With r2SCAN meta-GGA, we obtain for Ti4AlGeN2 [P-6m2] an atomic volume of 12.9 Å³/atom.